BiGaTe3, 2D sheet / HSE03 (remark: doubtful) / electron affinity: 4.97 eV
InAlSn4O2 (P-6m2) / SevenNet-0 (machine-learned potential) / volume: 24.0 Å³ per atom